compound, space group, system, theory, remark, result, experiment
Zr₂PtPdGa₂, P6̄m2, "neutral Zr vacancy, 36-atom cell", DFT (PBEsol), -, density of states N(E) averaged over approximately EF ± 0.4 eV 0.608 states/eV per atom, -
(112̄0) BaGaSnH surface, P3m1, 11.3 Å film, hybrid DFT (HSE06), -, theoretical Eg^dir 0.969 eV, -
(110) IrRhAl₂ surface, Fm3̄m, 4.2 Å film, DFT (PBEsol), -, density of states N(E) averaged over approximately EF ± 0.2 eV 0.669 states/eV per atom, -
Mg₂ZnAl₃Sb₃Te₃, Cm, -, PET-OMat-S+D3(BJ) (machine-learned potential), -, mean atomic volume 30 Å^3/atom, -
double perovskite Sc₂MnNiO₆, -, "neutral O vacancy (site 2 of 3), 40-atom cell", r2SCAN0, not the ground state, theoretical largest Eg near the Fermi energy 2.379 eV; theoretical energy gap between occupied and unoccupied states 2.379 eV; net μ_spin per cell 20 μB; largest local magnetic moment (spin contribution) 3.379 μB, -
NaNbO3, R3c, -, HSE12, -, theoretical largest Eg near the Fermi energy 4.758 eV; theoretical energy gap between occupied and unoccupied states 4.758 eV, "NaNbO3 (orthorhombic perovskite, Pbcm): band gap = 3.45 eV"
AgNi₂AsO₆, R3, "neutral interstitial As, 40-atom cell, from the pure elements", DFT (r2SCAN), doubtful: two programs disagree under PBEsol, E_form -1.5 eV, -
La2Ag3CuAl4, C222, "Ba substituting for La, 1 in 6", HSEsol, -, density of states N(E) averaged over approximately EF ± 0.4 eV 0.478 states/eV per atom, -
NbRuCu4, F-43m, "Pd substituting for Ru, 12.5% Pd", DFT (r2SCAN), -, density of states N(E) averaged over approximately EF ± 0.4 eV 0.536 states/eV per atom, -
(112̄0) strontium hexafluorogermanate surface, R3̄m, 10.7 Å film, hybrid DFT (HSE06), -, mean distance to the closest neighbouring atom 1.904 Å; slab thickness between the outermost nuclei 9.791 Å; minimum interatomic distance 1.777 Å, -
chromium thiochloride, P3m1, "nanosheet, 3 layers", DFT-LDA, -, "largest local magnetic moment (spin contribution) 2.713 μB; magnetocrystalline anisotropy per atom (positive favours an easy axis over an easy plane) 0.025 meV/atom; MCA energy per film area (positive: easy axis, negative: easy plane) 0.381 mJ/m²; orbital moment m_orb of the most strongly magnetic element -0.014 μB", -
La₂MnIr₄As₃, C222, -, DFT (r2SCAN), not the ground state, cell parameter a 5.943 Å; lattice parameter b 5.944 Å; c lattice constant 10.49 Å, -
(100) CsGaP surface, Immm, 5.8 Å film, DFT-LDA, "doubtful: the run may have ended in a false, metastable or unconverged electronic or spin state", vacuum work function 3.2 eV, -
(101) Ti₃MoRu₂ surface, P4/mmm, 11.6 Å film, r2SCAN+SOC, -, surface energy per unit area 2.8 J/m^2, -
Ag5Sn, R32, "Cu substituting for Ag (next to 10 Ag and 2 Sn), 1 in 20", N12, -, density of states N(E) averaged over approximately EF ± 0.4 eV 0.283 states/eV per atom, -
Cr2TiZr2N5, R3m, "neutral Zr vacancy (site 1 of 2), 40-atom cell, from the pure elements", DFT (r2SCAN), not the ground state, E_form 2.4 eV, -
Ba₂Pd₄ZnAs₃, P4̄m2, "neutral Zn antisite on the As site (4-fold site), 30-atom cell", DFT (PBEsol), -, density of states N(E) averaged over approximately EF ± 0.4 eV 0.522 states/eV per atom, -
NbW2Mo, -, "(010) film, about 9 Å thick (on the ordered crystal's own axes), with Co for the outermost Mo", DFT (r2SCAN), doubtful, density of states N(E) averaged over approximately EF ± 0.2 eV 0.970 states/eV per atom, -
Ca₂Ir₂GaSi, P4mm, -, DFT (r2SCAN), -, cell parameter a 4.199 Å; c lattice constant 6.927 Å, -
CsRbLi₄Sb₂, Pmm2, "neutral interstitial Rb, 32-atom cell", hybrid DFT (HSE06), "doubtful: the k-mesh, or the interpolation on it, may be too coarse", theoretical largest Eg near the Fermi energy 0.952 eV; net μ_spin per cell 1 μB; largest local magnetic moment (spin contribution) 0.032 μB, -
WMo3S2Se6, Pm, "neutral Se-on-S antisite (next to 2 Mo and 1 W), 24-atom cell", HISS+SOC, -, theoretical largest Eg near the Fermi energy 1.427 eV; theoretical energy gap between occupied and unoccupied states 1.427 eV, -
Ti4NiZn, P4/mmm, "(110) surface, 8.4 Å film", WC, -, vacuum work function 3.5 eV, -
Cd₃Ga₂GeO₈, Cm, "neutral Cd vacancy (site 2 of 3), 28-atom cell", DD-r2SCANH, -, theoretical energy gap between occupied and unoccupied states 1.473 eV; net μ_spin per cell 2 μB; largest local magnetic moment (spin contribution) 0.875 μB, -
(112̄0) CoPd₂Ni surface, R3m, 4.0 Å film, DFT (PBEsol), -, magnetic moment per atom 0.9 Bohr magnetons per atom, -
(112̄0) Sc₄Ir₂Si surface, R3̄m, 11.3 Å film, DFT (r2SCAN), -, density of states N(E) averaged over approximately EF ± 0.2 eV 0.596 states/eV per atom, -
Hf2ZnN, Cmcm, -, MACE-MPA-0 (machine-learned potential), -, mean atomic volume 16 Å^3/atom, -
NaMoF6, Fm-3m, "(001) surface, 8.3 Å film", SCAN+rVV10, -, ionization energy 6.2 eV, -
La₅Sn₃O, Fmmm, "Cl substituting for O, 1 in 4", r2SCAN+rVV10, -, density of states N(E) averaged over approximately EF ± 0.4 eV 0.819 states/eV per atom, -
(010) LaO₂ surface, P1̄, 12.7 Å film, DFT (r2SCAN), -, density of states N(E) averaged over approximately EF ± 0.2 eV 0.641 states/eV per atom, -
Al4SnSiTe2, I-4, -, hybrid DFT (HSE06), -, θD^el 304.8 K, -
ZrPt₂Si₂, P4/nmm, -, optPBE-vdW, -, density of states N(E) averaged over approximately EF ± 0.2 eV 0.445 states/eV per atom, -
(010) Mg₂Cd₂STe₃ surface, Cm, 8.9 Å film, HISS, doubtful: it includes the strain energy of another functional's geometry, surface energy per unit area 0.3 J/m^2, -